Simulation summary

Au3Zn (space group Immm) was studied in optB86b-vdW, where its heat of formation equals -0.13 eV/atom.
Within SevenNet-l3i5 (machine-learned potential), La6FeCoSn2 (space group I4mm) (-1% uniaxial strain along [100]) (remark: doubtful) is found to have an E_strained − E_unstrained of 0.320 meV atom⁻¹ and a uniaxial stress (+ tensile, − compressive) of -0.341 GPa.
inverse spinel Mg2TiO4 (space group Imma) (+3% biaxial strain in the (010) plane) was studied in DFT (PBEsol), where its conduction-band effective mass equals 1.27 mₑ.
monoclinic Na2CdGeSe3Te (space group Cm, no. 8) (using the Ag2CdGeSe3Te cell parameters) was studied in r2SCAN meta-GGA, where its calculated bandgap equals 1.22 eV.
Within PBEsol+SOC, tetragonal NdTeF (space group P4/nmm, no. 129) is found to have a density of states N(E) averaged over approximately EF ± 0.2 eV of 2.028 states/eV per atom, a largest local spin magnetic moment μ_spin of 2.974 Bohr magnetons and a largest orbital moment magnitude on any atom of 2.633 Bohr magnetons.
Within GAM, Rb3TeO3F3 (space group R3) is found to have a heat of formation of -1.93 eV/atom.
Within r2SCAN meta-GGA, orthorhombic antiperovskite Sr3SiO (under +2.25% shear between [010] and [001]) is found to have a conduction-band effective mass of 0.19 mₑ.
Within r2SCAN+D3(BJ), Mg2ScAs2 (space group P-3m1) (-3% biaxial strain in the (10-10) plane) is found to have a length of lattice vector c of 6.412 angstrom, a ρ of 4.110 g cm⁻³, a mean nearest-neighbour distance of 2.602 angstrom, a min. Mg–1NN distance of 2.548 angstrom, a longest Mg bond length in the first coordination shell of 2.658 angstrom and an εzz (z normal to the (10-10) plane) of 2.666 %.
Within SevenNet-0 (machine-learned potential), CePtSi (space group P63/mmc) is found to have a heat of formation of -1.13 eV/atom.
monoclinic MgZn2Cl6 (space group C2/m, no. 12) was studied in vdW-DF-cx, where its calculated minimum direct band gap equals 4.882 eV.
rhombohedral Al2V3Mo2 (space group R-3m, no. 166) was studied in HSE06 hybrid DFT, where its heat of formation equals -0.23 eV/atom.
Within PET-OMat-S (machine-learned potential), monoclinic CoPtNi4 (space group Pm, no. 6) is found to have a lowest q = 0 optical phonon frequency ν_opt (minus sign if imaginary) of 95.33 1/cm.